Simulation summary

InBi2Tl3Se6 in C2/m, No. 12 by r²SCAN+rVV10 → electron occupation of the 6s subshell per thallium atom 1.9, barycentre of the filled part of the Tl 6s band referenced to the valence band edge Ev -4.70 eV, electron occupation of the 6p subshell per thallium atom 1.0, electron occupation of the 6s subshell per bismuth atom 2.0, barycentre of the filled part of the Bi 6s band referenced to the valence band edge Ev -10.32 eV, electron occupation of the 6p subshell per bismuth atom 2.3
Zn5AgCu2Mg2 in P4/mbm, No. 127 by DFT (r2SCAN) → electron occupation of the 3d subshell per copper atom 9.8, occupied Cu 3d band centre relative to EF -3.67 eV, electron occupation of the 4d subshell per silver atom 9.9, occupied Ag 4d band centre relative to EF -5.34 eV, electron occupation of the 3d subshell per zinc atom 10, occupied Zn 3d band centre relative to EF -7.75 eV